Computed values

## rhombohedral TiBaO$_3$, $\mathrm{P_{i}}$
r2SCAN meta-GGA results
remark: this charge state isn't settled
Q$_{Bader}$(P), q = +5: 3.89 e
Q$_{Bader}$(P), q = +3: 2.70 e
Q$_{Bader}$(P), q = -1: 0.12 e

## GaAlSb2 (P-4m2), P on Sb's site, an ordered alloy
r²SCAN+rVV10 results
Q$_{Bader}$(P), q = 0: -1.53 e

## MgAl2O4 spinel (Fd-3m), interstitial P
r2SCAN meta-GGA results
remark: this charge state isn't settled
Q$_{Bader}$(P), q = +3: 2.27 e
Q$_{Bader}$(P), q = 0: -0.05 e
Q$_{Bader}$(P), q = -1: -0.75 e